First-principles data

gas-phase dissociative ionization e⁻ + CH2NHMe → CH3NHCH + H⁺ + 2 e⁻, parent molecule: methylaminomethyl radical / PBE0-D3(BJ)//ωB97X-D3(BJ) (remark: not checked against measurements) / minimum energy thermochemically required for the reaction at 0 K 16.77 eV
gas-phase dissociative electron attachment e⁻ + SnH2(tBu) → SnH(tBu) + H⁻ / ωB97M-V//ωB97X-D3(BJ) (remark: not checked against measurements) / minimum energy thermochemically required for the reaction at 0 K 1.30 eV
the gas-phase ion-pair formation e⁻ + InEt2Cl → InEtCl⁻ + C2H5⁺ + e⁻ / CCSD(T)//ωB97X-D3(BJ) (remark: not checked against measurements) / minimum energy thermochemically required for the reaction at 0 K 8.43 eV
electron-induced dipolar dissociation of gaseous FCN into F⁻ and CN⁺, parent molecule: cyanogen fluoride / B2GP-PLYP-D3(BJ)//ωB97X-D3(BJ) (remark: not checked against measurements) / minimum energy thermochemically required for the reaction at 0 K 16.00 eV
dissociative electron capture by gaseous BBr$_{2}$I to give BBrI + Br⁻ / ωB97M-V//ωB97X-D3(BJ) (remark: not checked against measurements) / minimum energy thermochemically required for the reaction at 0 K 0.98 eV
gas-phase dissociative electron attachment e⁻ + Mg(OH)(OiPr) → Mg(OiPr)⁻ + OH / r²SCAN-D4//ωB97X-D3(BJ) (remark: not checked against measurements) / minimum energy thermochemically required for the reaction at 0 K 3.30 eV
production of SiH$_{3}$⁻ plus BH$_{2}$ by dissociative attachment of a free electron to vapor-phase BH$_{2}$(SiH$_{3}$) / PBE0-D3(BJ)//ωB97X-D3(BJ) (remark: not checked against measurements) / minimum energy thermochemically required for the reaction at 0 K 2.24 eV
gas-phase dissociative electron attachment e⁻ + ZrCl(OMe)2 → ZrCl(OMe)⁻ + OCH3 / ωB97M-V//ωB97X-D3(BJ) (remark: not checked against measurements) / minimum energy thermochemically required for the reaction at 0 K 4.08 eV
gas-phase electron-impact dissociative ionization e + AsF$_{3}$ → AsF$_{2}$⁺ + F + 2e / ωB97M-V//ωB97X-D3(BJ) (remark: not checked against measurements) / minimum energy thermochemically required for the reaction at 0 K 13.98 eV
dissociative electron capture by gaseous MoClI to give MoCl + I⁻ / r²SCAN-D4//ωB97X-D3(BJ) (remark: not checked against measurements) / minimum energy thermochemically required for the reaction at 0 K -0.32 eV
the gas-phase dissociative ionization e⁻ + Pt(CO)2(PH3) → Pt(CO)2⁺ + PH3 + 2 e⁻ / B2GP-PLYP-D3(BJ)//ωB97X-D3(BJ) (remark: not checked against measurements) / minimum energy thermochemically required for the reaction at 0 K 10.16 eV
gas-phase ion-pair formation e⁻ + CoCp(PH3) → Co(PH3)⁺ + Cp⁻ + e⁻ / ωB97M-V//ωB97X-D3(BJ) (remark: not checked against measurements) / minimum energy thermochemically required for the reaction at 0 K 7.80 eV
gas-phase dissociative ionization e⁻ + GaH2(OEt) → GaH(OEt)⁺ + H + 2 e⁻ / CCSD(T)//ωB97X-D3(BJ) (remark: not checked against measurements) / minimum energy thermochemically required for the reaction at 0 K 10.31 eV
gas-phase dissociative electron attachment e⁻ + SiHMe(OEt)2 → SiHMe(OEt) + OEt⁻ / r²SCAN-D4//ωB97X-D3(BJ) (remark: not checked against measurements) / minimum energy thermochemically required for the reaction at 0 K 3.24 eV
gas-phase dissociative electron attachment e⁻ + Rh(C5Me5) → Rh⁻ + C5Me5 / PBE0-D3(BJ)//ωB97X-D3(BJ) (remark: not checked against measurements; an atom's spin-orbit lowering may be too small) / minimum energy thermochemically required for the reaction at 0 K 1.91 eV
gas-phase ion-pair formation e⁻ + GaCl3(NCMe) → GaCl2(NCMe)⁺ + Cl⁻ + e⁻, NCMe: acetonitrile / r²SCAN-D4//ωB97X-D3(BJ) (remark: not checked against measurements) / minimum energy thermochemically required for the reaction at 0 K 7.19 eV